| compound | system | theory | remark | result |
|---|---|---|---|---|
| pair of neutral Ga and Re atoms in vacuum | lowest electronic state found, head-on collision, by centre-of-mass energy | scalar-relativistic r²SCAN | not checked against measurements; lacks spin-orbit coupling, which matters here | classical turning point at 1 eV 1.877 Å; classical turning point at 3 eV 1.782 Å; classical turning point at 10 eV 1.604 Å; classical turning point at 30 eV 1.387 Å; classical turning point at 100 eV 1.117 Å |
| pair of neutral He and Ga atoms in vacuum | lowest electronic state found, head-on collision, by centre-of-mass energy | scalar-relativistic LDA | not checked against measurements | classical turning point at 1 eV 1.627 Å; classical turning point at 3 eV 1.339 Å; classical turning point at 10 eV 1.047 Å; classical turning point at 30 eV 0.810 Å; classical turning point at 100 eV 0.566 Å; classical turning point at 300 eV 0.3747 Å |
| pair of neutral Ge and Lu atoms in vacuum | lowest electronic state found, head-on collision, by centre-of-mass energy | scalar-relativistic LDA | not checked against measurements | classical turning point at 1 eV 1.889 Å; classical turning point at 3 eV 1.789 Å; classical turning point at 10 eV 1.601 Å; classical turning point at 30 eV 1.377 Å; classical turning point at 100 eV 1.116 Å; classical turning point at 300 eV 0.881 Å |
| an isolated pair of neutral B and Si atoms | lowest electronic state found, head-on collision, by centre-of-mass energy | scalar-relativistic ωB97M-V | not checked against measurements | classical turning point at 1000 eV 0.2683 Å; classical turning point at 3000 eV 0.1447 Å |
| an isolated pair of neutral Cr and Pb atoms | lowest electronic state found, head-on collision, by centre-of-mass energy | scalar-relativistic PBE0 | not checked against measurements | classical turning point at 300 eV 0.894 Å; classical turning point at 1000 eV 0.656 Å; classical turning point at 3000 eV 0.4729 Å |
| pair of neutral P and Fe atoms in vacuum | lowest electronic state found, head-on collision, by centre-of-mass energy | scalar-relativistic PBE0 | not checked against measurements | classical turning point at 1000 eV 0.4596 Å; classical turning point at 3000 eV 0.3046 Å |
| pair of neutral Ar and Ni atoms in vacuum | lowest electronic state found, head-on collision, by centre-of-mass energy | scalar-relativistic PBE0 | not checked against measurements | classical turning point at 1 eV 1.950 Å; classical turning point at 3 eV 1.666 Å; classical turning point at 10 eV 1.404 Å; classical turning point at 30 eV 1.167 Å; classical turning point at 100 eV 0.900 Å; classical turning point at 300 eV 0.693 Å |
| pair of neutral Ag and In atoms in vacuum | lowest electronic state found, head-on collision, by centre-of-mass energy | scalar-relativistic CCSD(T) | not checked against measurements | classical turning point at 1 eV 2.031 Å; classical turning point at 3 eV 1.921 Å; classical turning point at 10 eV 1.726 Å; classical turning point at 30 eV 1.501 Å; classical turning point at 100 eV 1.229 Å; classical turning point at 300 eV 0.969 Å |
| an isolated pair of neutral Zr and I atoms | lowest electronic state found, head-on collision, by centre-of-mass energy | scalar-relativistic MP2 | not checked against measurements | classical turning point at 10 eV 1.795 Å; classical turning point at 30 eV 1.566 Å; classical turning point at 300 eV 0.967 Å; classical turning point at 1000 eV 0.706 Å; classical turning point at 3000 eV 0.502 Å |
| an isolated pair of neutral N and Ta atoms | lowest electronic state found, head-on collision, by centre-of-mass energy | scalar-relativistic LDA | not checked against measurements | classical turning point at 300 eV 0.655 Å; classical turning point at 1000 eV 0.4564 Å; classical turning point at 3000 eV 0.3077 Å |
| pair of neutral P and Tc atoms in vacuum | lowest electronic state found, head-on collision, by centre-of-mass energy | scalar-relativistic ωB97M-V | not checked against measurements | classical turning point at 1000 eV 0.532 Å; classical turning point at 3000 eV 0.3612 Å |
| pair of neutral Ne and Lu atoms in vacuum | lowest electronic state found, head-on collision, by centre-of-mass energy | scalar-relativistic LDA | not checked against measurements | classical turning point at 1000 eV 0.504 Å; classical turning point at 3000 eV 0.346 Å |
| pair of neutral H and Ga atoms in vacuum | lowest electronic state found, head-on collision, by centre-of-mass energy | scalar-relativistic CCSD(T) | not checked against measurements | classical turning point at 1 eV 1.089 Å; classical turning point at 3 eV 1.012 Å; classical turning point at 10 eV 0.855 Å; classical turning point at 30 eV 0.655 Å; classical turning point at 100 eV 0.4352 Å; classical turning point at 300 eV 0.2861 Å |
| pair of neutral Ru and Bi atoms in vacuum | lowest electronic state found, head-on collision, by centre-of-mass energy | scalar-relativistic Hartree-Fock | not checked against measurements | classical turning point at 300 eV 1.014 Å; classical turning point at 1000 eV 0.757 Å; classical turning point at 3000 eV 0.554 Å |
| an isolated pair of neutral O and Ne atoms | lowest electronic state found, head-on collision, by centre-of-mass energy | scalar-relativistic PBE0 | not checked against measurements | classical turning point at 1000 eV 0.2801 Å; classical turning point at 3000 eV 0.1554 Å |
| pair of neutral Cl and Ir atoms in vacuum | lowest electronic state found, head-on collision, by centre-of-mass energy | scalar-relativistic LDA | not checked against measurements | classical turning point at 300 eV 0.829 Å; classical turning point at 1000 eV 0.597 Å; classical turning point at 3000 eV 0.4224 Å |
| pair of neutral Ru and Pb atoms in vacuum | lowest electronic state found, head-on collision, by centre-of-mass energy | scalar-relativistic ωB97M-V | not checked against measurements; lacks spin-orbit coupling, which matters here | classical turning point at 1 eV 2.026 Å; classical turning point at 3 eV 1.933 Å; classical turning point at 10 eV 1.760 Å; classical turning point at 30 eV 1.537 Å; classical turning point at 100 eV 1.259 Å |
| pair of neutral Cd and Ba atoms in vacuum | lowest electronic state found, head-on collision, by centre-of-mass energy | scalar-relativistic ωB97M-V | not checked against measurements | classical turning point at 1000 eV 0.735 Å; classical turning point at 3000 eV 0.530 Å |
| an isolated pair of neutral Sc and Lu atoms | lowest electronic state found, head-on collision, by centre-of-mass energy | scalar-relativistic MP2 | not checked against measurements; far from CCSD(T), as second order isn't enough | classical turning point at 10 eV 1.581 Å; classical turning point at 30 eV 1.329 Å |
| pair of neutral Rb and Au atoms in vacuum | lowest electronic state found, head-on collision, by centre-of-mass energy | scalar-relativistic PBE0 | not checked against measurements | classical turning point at 1 eV 2.073 Å; classical turning point at 3 eV 1.949 Å; classical turning point at 10 eV 1.725 Å; classical turning point at 30 eV 1.479 Å; classical turning point at 100 eV 1.199 Å; classical turning point at 300 eV 0.958 Å |
| pair of neutral Re and Hg atoms in vacuum | lowest electronic state found, head-on collision, by centre-of-mass energy | scalar-relativistic CCSD(T) | not checked against measurements; lacks spin-orbit coupling, which matters here | classical turning point at 1 eV 2.438 Å; classical turning point at 3 eV 2.180 Å; classical turning point at 100 eV 1.277 Å |
| pair of neutral Br and Rb atoms in vacuum | lowest electronic state found, head-on collision, by centre-of-mass energy | scalar-relativistic MP2 | not checked against measurements | classical turning point at 1 eV 2.076 Å; classical turning point at 3 eV 1.983 Å; classical turning point at 10 eV 1.778 Å; classical turning point at 30 eV 1.488 Å; classical turning point at 100 eV 1.149 Å; classical turning point at 300 eV 0.868 Å |
| pair of neutral Be and Ne atoms in vacuum | lowest electronic state found, head-on collision, by centre-of-mass energy | scalar-relativistic LDA | not checked against measurements | classical turning point at 1000 eV 0.1993 Å; classical turning point at 3000 eV 0.1051 Å |
| pair of neutral Na and Ar atoms in vacuum | lowest electronic state found, head-on collision, by centre-of-mass energy | scalar-relativistic LDA | not checked against measurements | classical turning point at 1000 eV 0.3921 Å; classical turning point at 3000 eV 0.2382 Å |
| pair of neutral N and Sc atoms in vacuum | lowest electronic state found, head-on collision, by centre-of-mass energy | scalar-relativistic MP2 | not checked against measurements | classical turning point at 1 eV 1.256 Å; classical turning point at 3 eV 1.204 Å; classical turning point at 10 eV 1.085 Å; classical turning point at 100 eV 0.730 Å; classical turning point at 1000 eV 0.3415 Å; classical turning point at 3000 eV 0.209 Å |
| pair of neutral Cd and W atoms in vacuum | lowest electronic state found, head-on collision, by centre-of-mass energy | scalar-relativistic LDA | not checked against measurements | classical turning point at 300 eV 0.969 Å; classical turning point at 1000 eV 0.733 Å; classical turning point at 3000 eV 0.540 Å |
| pair of neutral C and Kr atoms in vacuum | lowest electronic state found, head-on collision, by centre-of-mass energy | scalar-relativistic Hartree-Fock | not checked against measurements | classical turning point at 1000 eV 0.3867 Å; classical turning point at 3000 eV 0.238 Å |
| pair of neutral O and W atoms in vacuum | lowest electronic state found, head-on collision, by centre-of-mass energy | scalar-relativistic LDA | not checked against measurements | classical turning point at 300 eV 0.673 Å; classical turning point at 1000 eV 0.4764 Å; classical turning point at 3000 eV 0.3245 Å |
| pair of neutral Ne and Tl atoms in vacuum | lowest electronic state found, head-on collision, by centre-of-mass energy | scalar-relativistic MP2 | not checked against measurements | classical turning point at 300 eV 0.766 Å; classical turning point at 1000 eV 0.538 Å; classical turning point at 3000 eV 0.3665 Å |
| an isolated pair of neutral Fe and Pd atoms | lowest electronic state found, head-on collision, by centre-of-mass energy | scalar-relativistic Hartree-Fock | not checked against measurements | classical turning point at 1000 eV 0.603 Å; classical turning point at 3000 eV 0.427 Å |
| pair of neutral Mo and Tc atoms in vacuum | lowest electronic state found, head-on collision, by centre-of-mass energy | scalar-relativistic CCSD(T) | not checked against measurements | classical turning point at 10 eV 1.469 Å; classical turning point at 30 eV 1.318 Å; classical turning point at 100 eV 1.108 Å; classical turning point at 300 eV 0.903 Å; classical turning point at 1000 eV 0.675 Å; classical turning point at 3000 eV 0.4784 Å |
| pair of neutral Nb and Ag atoms in vacuum | lowest electronic state found, head-on collision, by centre-of-mass energy | scalar-relativistic ωB97M-V | not checked against measurements | classical turning point at 1 eV 2.065 Å; classical turning point at 3 eV 1.924 Å; classical turning point at 10 eV 1.686 Å; classical turning point at 30 eV 1.433 Å; classical turning point at 100 eV 1.155 Å; classical turning point at 300 eV 0.920 Å |